Computed values

We ran r2SCAN with HSE06 band edges on the Cu interstitial (Cu_i) in magnesium cyanamide (MgCN2) (#194) (growth conditions giving the lowest defect formation energy) (remark: further charges may be stable) and found that its formation energy with Fermi level in mid gap is 3.92 eV.
We ran r2SCAN+rVV10 with HSE06 band edges on a K-site vacancy (V_K) in beta-potassium bismuth sulfide (growth conditions giving the lowest defect formation energy) and found that its formation energy with Fermi level in mid gap is 0.31 eV.
When the H interstitial (H_i) in CaFe2O4-type strontium yttrium oxide (growth conditions giving the lowest defect formation energy) is calculated with r2SCAN with HSE06 band edges, the formation energy with Fermi level in mid gap is 0.84 eV.
We ran r2SCAN with HSE06 band edges on an O atom occupying a C lattice site (O_C) in 4H-silicon carbide (2b position, (x, y, z) = (1/3, 2/3, 0.44), growth chemical potentials giving the defect its lowest E_form) (remark: further charges may be stable) and found that its formation energy with Fermi level in mid gap is 2.56 eV.
When Se on Sb's site in Ti2FePtSb2 (I-42d) (in the growth that favours it most) is calculated with r2SCAN with HSE06 band edges (remark: further charges may be stable), the formation energy with Fermi level in mid gap is 1.68 eV.
We ran r2SCAN with HSE06 band edges on a C atom occupying an O lattice site (C_O) in Al3O3N (#166) (growth conditions giving the lowest defect formation energy) (remark: further charges may be stable) and found that its formation energy with Fermi level in mid gap is 3.70 eV.
When interstitial H in TeO2 (Fdd2) (in the growth that favours it most) is calculated with r2SCAN with HSE06 band edges, the formation energy with Fermi level in mid gap is 0.61 eV.
When the H interstitial (H_i) in Ag3Cu3P2S8 (#1) (growth conditions giving the lowest defect formation energy) is calculated with r2SCAN with HSE06 band edges, the formation energy with Fermi level in mid gap is 1.84 eV.